DFT results

Q: What does r2SCAN-D4//ωB97X-D3(BJ) give for the gas-phase dissociative electron attachment e⁻ + dmae → (CH3)2NCH2CH2⁻ + O (parent molecule: 2-dimethylaminoethoxyl radical) (remark: not checked against measurements)?
A: The thermodynamic energy threshold E_thr at 0 K is 4.13 eV.

Q: What does rev-vdW-DF2 give for free-standing monolayer SnS (puckered) (remark: such values missed their lab check)?
A: The vacuum-referenced valence band maximum is -4.79 eV.